First-principles data

crystal & case & functional & remark & ¹⁷O quadrupole coupling C_Q (eQV_zz/h) [MHz] & electric-field-gradient (EFG) asymmetry η \\
\hline
amorphous ternary oxide containing indium and zinc in a mole ratio of 2 to 1 & O atom (neighbours In at 2.03 Å (which has 4 O), In at 2.05 Å (4 O), In at 2.17 Å (6 O); 2.59 Å from the defect) at an O vacancy (charge +2; the missing O was bonded to 4 In; nearest metals In at 2.4 Å, In at 2.5 Å, In at 2.5 Å, In at 2.7 Å and Zn at 3.5 Å) & HSE06 on r2SCAN geometries & such values missed their lab check; a learned potential made the glass & 3.95 & 0.16 \\